crystal & system & functional & remark & O 1s XPS binding energy shift (initial-state approximation) referenced to the mean of all O sites in the defect-free film [eV] & defect-induced initial-state shift in the O 1s binding energy of the same atom [eV] \\
\hline
low-density a-InGaZnO$_4$ model with ρ = 4.75 g·cm⁻³ & O atom (bonded to 1 Ga and 2 Zn; 3.27 Å from the defect) at interstitial H (charge +1; as a hydroxyl; nearest metals Zn at 2.5 Å, In at 2.6 Å, Ga at 2.6 Å, Zn at 2.6 Å and Zn at 2.8 Å) & DFT-r2SCAN & not checked against measurements; a learned potential made the glass; includes a lasting rearrangement of the glass; without the cell's charged background, about 0.2 eV higher per unit of positive charge; with the core hole its sign may differ & 0.11 & -0.11 \\
amorphous In-Ga-Zn oxide (In:Ga:Zn = 3:1:2) & O atom (neighbours Ga at 1.87 Å (which has 5 O), Zn at 1.97 Å (4 O), In at 2.07 Å (6 O), Zn at 2.32 Å (4 O); 3.83 Å from the defect) at interstitial H (charge -1; as H on metal; nearest metals Zn at 1.7 Å, Zn at 1.7 Å, In at 3.0 Å, In at 3.2 Å and Ga at 3.3 Å) & DFT-r2SCAN & not checked against measurements; a learned potential made the glass; the structure isn't a minimum in HSE06; usually not the lowest form at this charge; includes a lasting rearrangement of the glass; without the cell's charged background, about 0.2 eV higher per unit of positive charge; with the core hole its sign may differ & 0.02 & -0.55 \\
amorphous In-Ga oxide (In:Ga = 3:1) & O atom (bonded to 2 In and 1 Ga; to 3 In and 1 Ga without the defect; 1.79 Å from the defect) at an O vacancy (charge +2; the missing O was bonded to 3 In; nearest metals In at 2.3 Å, In at 2.5 Å, In at 2.6 Å, In at 2.6 Å and Ga at 3.5 Å) & DFT-r2SCAN & not checked against measurements; a learned potential made the glass; without the cell's charged background, about 0.2 eV higher per unit of positive charge; with the core hole its sign may differ & 0.09 & -0.07 \\
amorphous multicomponent oxide with In, Ga and Zn cations in a mole ratio of 1:1:2 & O atom (bonded to 1 Ga and 2 Zn; to 1 In, 1 Ga and 2 Zn without the defect; 3.27 Å from the defect) at an O vacancy (charge +2; the missing O was bonded to 1 In, 1 Ga and 2 Zn; nearest metals Zn at 2.4 Å, In at 2.4 Å, Zn at 2.6 Å, Ga at 2.8 Å and Ga at 3.6 Å) & DFT-r2SCAN & not checked against measurements; a learned potential made the glass; includes a lasting rearrangement of the glass; without the cell's charged background, about 0.2 eV higher per unit of positive charge; with the core hole its sign may differ & 0.44 & 0.34 \\
amorphous In-Ga-Zn oxide (In:Ga:Zn = 4:2:3) & O atom (bonded to 2 In and 1 Zn; 3.75 Å from the defect) at an O vacancy holding one H (charge -1; as H on metal; the missing O was bonded to 1 In, 1 Ga and 2 Zn; nearest metals In at 1.4 Å, In at 2.1 Å, In at 2.1 Å, Zn at 3.0 Å and Ga at 3.4 Å) & DFT-r2SCAN & not checked against measurements; a learned potential made the glass; metals trap two of the electrons, and in HSE06 such forms are almost never as stable as charge +1; without the cell's charged background, about 0.2 eV higher per unit of positive charge; with the core hole its sign may differ & -1.08 & -0.12 \\
amorphous multicomponent oxide with In, Ga and Zn cations in a mole ratio of 5:1:6 & O atom (bonded to 2 In and 2 Zn; 3.28 Å from the defect) at an O vacancy (charge 0; the missing O was bonded to 3 In and 1 Zn; nearest metals In at 1.5 Å, Zn at 1.8 Å, In at 2.3 Å, In at 2.9 Å and Zn at 3.3 Å) & DFT-r2SCAN & not checked against measurements; a learned potential made the glass; with the core hole its sign may differ & 0.23 & -0.05 \\
amorphous multicomponent oxide with In, Ga and Zn cations in a mole ratio of 1:2:1 & O atom (bonded to 1 In and 2 Ga; 3.25 Å from the defect) (the higher in shift of 2 such) at an O vacancy (charge +2; the missing O was bonded to 2 In and 1 Ga; nearest metals Ga at 2.0 Å, In at 2.0 Å, In at 2.9 Å, In at 3.4 Å and Ga at 3.5 Å) & DFT-r2SCAN & not checked against measurements; a learned potential made the glass; includes a lasting rearrangement of the glass; without the cell's charged background, about 0.2 eV higher per unit of positive charge; with the core hole its sign may differ & 0.78 & 0.38 \\
amorphous multicomponent oxide with In, Ga and Zn cations in a mole ratio of 2:1:1 & O atom (bonded to 1 In and 2 Ga; 2.91 Å from the defect) at interstitial H (charge -1; as H on metal; nearest metals In at 1.9 Å, In at 2.0 Å, Ga at 3.2 Å, Ga at 3.3 Å and In at 3.3 Å) & DFT-r2SCAN & not checked against measurements; a learned potential made the glass; usually not the lowest form at this charge; without the cell's charged background, about 0.2 eV higher per unit of positive charge; with the core hole its sign may differ & -0.15 & 0.07 \\